Zr5Nb3 (P4/mmm, tetragonal) / WC (remark: doubtful: it includes the strain energy of another functional's geometry) / formation energy per atom 0.10 eV atom⁻¹
SnHfO3 (P2_1/m, monoclinic) / DFT-PBEsol / formation energy per atom -2.71 eV atom⁻¹
AuMg5 (P-62m, hexagonal) / DFT-HSE06 / formation energy per atom -0.21 eV atom⁻¹
CdZn5STe4Se (Cm, monoclinic) / DFT-r2SCAN / formation energy per atom -0.63 eV atom⁻¹
Zr3C2N (I4/mmm, tetragonal) / DFT-HSE06 / formation energy per atom -1.34 eV atom⁻¹
MgHgS2 (Pmc2_1, orthorhombic) / DFT (LDA) / formation energy per atom -0.90 eV atom⁻¹
MoRhCu (Imm2, orthorhombic) / DFT-HSE06 / formation energy per atom -0.03 eV atom⁻¹
NaRhSe2 (R-3m, rhombohedral) / SCAN / formation energy per atom -0.83 eV atom⁻¹
V4SiS8 (F-43m, cubic) / PET-OMat-S (machine-learned potential) / formation energy per atom -0.90 eV atom⁻¹
Hf2PtS6 (P-3m1, trigonal) / rVV10 / formation energy per atom -1.28 eV atom⁻¹
SnZn3Se2Te2 (R3m, rhombohedral) / N12 (remark: doubtful: it includes the strain energy of another functional's geometry) / formation energy per atom -0.28 eV atom⁻¹
Sc4PN3 (Pm-3m, cubic) / DFT-r2SCAN / formation energy per atom -1.70 eV atom⁻¹
CaIrGaZn (R3m, rhombohedral) / DFT (LDA) (remark: doubtful: it includes the strain energy of another functional's geometry) / formation energy per atom -0.37 eV atom⁻¹
Sc3N (R-3c) / r²SCAN+rVV10 (remark: doubtful: it includes the strain energy of another functional's geometry) / formation energy per atom -1.01 eV atom⁻¹
Pd3Co2CuIn6 (R-3) / DFT-r2SCAN / formation energy per atom -0.09 eV atom⁻¹
TlLiCa3O4 (Cm, monoclinic) / DFT-r2SCAN / formation energy per atom -2.40 eV atom⁻¹
NaZnSeH (R-3m, rhombohedral) / PET-OMAD-S (machine-learned potential) / formation energy per atom -0.57 eV atom⁻¹
Y2AlGaO4S2 (I4mm, tetragonal) / RPA@r²SCAN / formation energy per atom -2.89 eV atom⁻¹
MgPb2SnSe3S (Pm) / DFT-r2SCAN / formation energy per atom -0.77 eV atom⁻¹
Ba3Ca (P-6m2, hexagonal) / DFT-r2SCAN / formation energy per atom 0.07 eV atom⁻¹
LiScSe2 (P-3m1, trigonal) / DFT-PBEsol / formation energy per atom -1.61 eV atom⁻¹
KLa2NbO6 (C2/m, monoclinic) / DFT-PBEsol / formation energy per atom -3.09 eV atom⁻¹
CaAu2Ag2 (I4/mmm, tetragonal) / optB88-vdW / formation energy per atom -0.40 eV atom⁻¹
Ba4SbCl5 (Immm, orthorhombic) / DFT-r2SCAN / formation energy per atom -2.50 eV atom⁻¹
Cd3Zn2Se4Te (Imm2, orthorhombic) / DFT-r2SCAN / formation energy per atom -0.73 eV atom⁻¹
Ir2InSn (P4/mmm, tetragonal) / BEEF-vdW / formation energy per atom -0.02 eV atom⁻¹
MoPt5 (P-62m, hexagonal) / DFT-r2SCAN / formation energy per atom -0.18 eV atom⁻¹
LiCuS (P6_3/mmc, hexagonal) / WC / formation energy per atom -0.73 eV atom⁻¹
Ti5MoN6 (P-62m) / DFT-PBEsol / formation energy per atom -1.48 eV atom⁻¹
SrGe2Te3 (P-3m1, trigonal) / DFT-HSE06 / formation energy per atom -0.59 eV atom⁻¹
GaAl2P2As (I-4m2, tetragonal) / DFT-PBEsol / formation energy per atom -0.46 eV atom⁻¹
CuIrSnS4 (Imma, orthorhombic) / PET-OMat-S (machine-learned potential) / formation energy per atom -0.43 eV atom⁻¹